DFT results

Calculations on a surface Ru atom (bonded to H and 9 Ru, and to C of the adsorbate; level with the adsorbate-free surface's top heavy atom; one of 2 alike) beside intact adsorbed MgCp2 on pristine ruthenium (0001) substrate (0.99 nm⁻² coverage) with r2SCAN ΔSCF on r2SCAN+rVV10 geometries (remark: its lab check passed, but had no case like this; partly dissociated, with a bond stretched by over 18%) yield a Ru 3d5/2 binding energy (referenced to the Fermi level, calibrated to one measured line) of 279.71 eV, a ΔE$_B$(Ru 3d5/2) relative to the substrate line of -0.28 eV, a Ru 3d5/2 BE shift from the substrate line (initial-state part only) of -0.26 eV and a relaxation contribution to the Ru 3d5/2 chemical shift with respect to the substrate peak of -0.02 eV.

Calculations on a Zn atom (bonded to 5 O; to 4 O without the defect; 3.78 Å from the defect) at interstitial H (charge -1; as a hydroxyl; nearest metals Zn at 2.3 Å, Ga at 2.4 Å, Zn at 2.6 Å, Ga at 2.7 Å and Zn at 2.7 Å) in amorphous InGaZnO4 with HSE06 on r2SCAN geometries (remark: such values missed their lab check; a learned potential made the glass; the structure isn't a minimum in HSE06; it may ionize in a larger cell; metals trap two of the electrons, and in HSE06 such forms are almost never as stable as charge +1; includes a lasting rearrangement of the glass) yield a nuclear quadrupole coupling constant C_Q of ⁶⁷Zn of -21.5 MHz.